* a-Al₂O₃ (7.2 OH/nm²), F atom (in F5W; bonded to W) of the adsorbed product of the step O-H* + WF6 → O-WF5* + HF, areal coverage of 0.90 per square nanometer: r2SCAN+rVV10 (remark: one small patch, and a learned potential made the glass; the surface is metastable, as it has a lower form; the product may have lower forms) length of the F–W bond 1.87 Å, vertical distance above the highest heavy atom of the adsorbate-free surface 2.4 Å